Calculated properties

monoclinic Ag3La6N [P21/c]
functional: DFT-r2SCAN
average Bader volume of La: 28.9 Å³
average Bader volume of Ag: 35.0 Å³
average Bader volume of N: 15.5 Å³

orthorhombic ReCe3N6 [Cmc21]
functional: DFT-r2SCAN
average Bader volume of Ce: 17.3 Å³
average Bader volume of Re: 13.0 Å³
average Bader volume of N: 14.8 Å³

monoclinic YCsI4 [C2/c]
functional: r2SCAN+rVV10
average Bader volume of Cs: 40.3 Å³
average Bader volume of Y: 15.9 Å³
average Bader volume of I: 53.9 Å³

triclinic Pt3Rh4Fe2 [P-1]
functional: DFT-r2SCAN
average Bader volume of Fe: 9.9 Å³
average Bader volume of Rh: 14.3 Å³
average Bader volume of Pt: 16.5 Å³

triclinic Cs2Np3O14Se2 [P-1]
functional: r2SCAN+U
average Bader volume of Cs: 37.8 Å³
average Bader volume of Np: 14.3 Å³
average Bader volume of Se: 18.0 Å³
average Bader volume of O: 16.3 Å³

Sc6Ru5Ir [Immm]
functional: DFT-r2SCAN
average Bader volume of Sc: 9.9 Å³
average Bader volume of Ru: 22.3 Å³
average Bader volume of Ir: 24.8 Å³

tetragonal Pu4Cl5F4 [I4/m]
functional: r2SCAN+U
average Bader volume of Pu: 20.6 Å³
average Bader volume of Cl: 24.7 Å³
average Bader volume of F: 13.2 Å³

orthorhombic ZrHf2As [Cmcm]
functional: DFT-r2SCAN
average Bader volume of Hf: 20.0 Å³
average Bader volume of Zr: 18.0 Å³
average Bader volume of As: 23.4 Å³

La2CoInBi [P4/mmm]
functional: r2SCAN+rVV10
average Bader volume of La: 24.2 Å³
average Bader volume of Co: 17.2 Å³
average Bader volume of In: 25.8 Å³
average Bader volume of Bi: 44.0 Å³

hexagonal FeZr3Hf3Te2 [P-62m]
functional: DFT-r2SCAN
average Bader volume of Hf: 18.1 Å³
average Bader volume of Zr: 17.8 Å³
average Bader volume of Fe: 21.4 Å³
average Bader volume of Te: 29.5 Å³

tetragonal LaSr15Ba4 [P4/mmm]
functional: DFT-r2SCAN
average Bader volume of Ba: 53.2 Å³
average Bader volume of Sr: 54.9 Å³
average Bader volume of La: 110.1 Å³

ScCu3Zn6 [P21/c]
functional: DFT-r2SCAN
average Bader volume of Sc: 12.0 Å³
average Bader volume of Cu: 14.3 Å³
average Bader volume of Zn: 14.8 Å³

orthorhombic Ru2NiLa4 [Fdd2]
functional: DFT-r2SCAN
average Bader volume of La: 24.0 Å³
average Bader volume of Ni: 24.9 Å³
average Bader volume of Ru: 28.9 Å³

trigonal ordered Mg0.5Zn1.5IrGe [P3m1]
functional: DFT-r2SCAN
average Bader volume of Mg: 5.6 Å³
average Bader volume of Ir: 23.3 Å³
average Bader volume of Zn: 13.8 Å³
average Bader volume of Ge: 16.4 Å³

triclinic Bi2Fr2O5 [P1]
functional: DFT-r2SCAN
average Bader volume of Fr: 40.5 Å³
average Bader volume of Bi: 20.1 Å³
average Bader volume of O: 17.9 Å³

CaPdN [P42/mmc]
functional: DFT-r2SCAN
average Bader volume of Ca: 13.0 Å³
average Bader volume of Pd: 23.2 Å³
average Bader volume of N: 13.7 Å³

orthorhombic PbLiNa2Br5 [Cmc21]
functional: r2SCAN+rVV10
average Bader volume of Na: 10.6 Å³
average Bader volume of Li: 3.7 Å³
average Bader volume of Pb: 25.1 Å³
average Bader volume of Br: 41.7 Å³

orthorhombic GaCaGe [Pnma]
functional: DFT-r2SCAN
average Bader volume of Ca: 14.5 Å³
average Bader volume of Ga: 21.9 Å³
average Bader volume of Ge: 28.5 Å³

trigonal Al8LaSr3 [P3m1]
functional: DFT-r2SCAN
average Bader volume of La: 24.8 Å³
average Bader volume of Sr: 19.3 Å³
average Bader volume of Al: 24.6 Å³

tetragonal RuFeSrGe2 [I-4m2]
functional: DFT-r2SCAN
average Bader volume of Sr: 17.8 Å³
average Bader volume of Fe: 13.8 Å³
average Bader volume of Ru: 20.2 Å³
average Bader volume of Ge: 20.9 Å³

rhombohedral MoLiO2 [R-3m]
functional: r2SCAN+U
average Bader volume of Li: 3.1 Å³
average Bader volume of Mo: 11.8 Å³
average Bader volume of O: 12.9 Å³

orthorhombic BiSnLa [Cmcm]
functional: r2SCAN+rVV10
average Bader volume of La: 24.5 Å³
average Bader volume of Sn: 34.4 Å³
average Bader volume of Bi: 34.3 Å³

monoclinic Rh2Sc3Y2 [C2/m]
functional: DFT-r2SCAN
average Bader volume of Y: 20.6 Å³
average Bader volume of Sc: 16.6 Å³
average Bader volume of Rh: 35.0 Å³

rhombohedral Ti6CTe [R-3m]
functional: DFT-r2SCAN
average Bader volume of Ti: 14.7 Å³
average Bader volume of C: 14.3 Å³
average Bader volume of Te: 28.6 Å³